[r²SCAN] HfTa3C4 in Pm-3m, No. 221: permittivity at 633 nm (ε1) = -6.2, permittivity at 633 nm (ε2) = 6.7
[r²SCAN] Zr8C2N in C2/m, No. 12: permittivity at 633 nm (ε1) = 2.3, permittivity at 633 nm (ε2) = 18
[r²SCAN] Ba2IrZn3Sn4 in P-4m2: permittivity at 633 nm (ε1) = -4.9, permittivity at 633 nm (ε2) = 18
[r²SCAN] Pd3InSn2 in P21/m, No. 11: permittivity at 633 nm (ε1) = -4.8, permittivity at 633 nm (ε2) = 14
[r²SCAN] GeP2 in Pa-3: permittivity at 633 nm (ε1) = 10, permittivity at 633 nm (ε2) = 23
[r²SCAN] ordered Sr2.5Ca0.5Zn2 in P4/mmm, No. 123: permittivity at 633 nm (ε1) = -7.8, permittivity at 633 nm (ε2) = 8.1
[r²SCAN] Ba3Pd4Ag2 in C2/m, No. 12: permittivity at 633 nm (ε1) = 0.94, permittivity at 633 nm (ε2) = 12
[r²SCAN] SmPd2Ga in Pnma, No. 62: permittivity at 633 nm (ε1) = -2.2, permittivity at 633 nm (ε2) = 19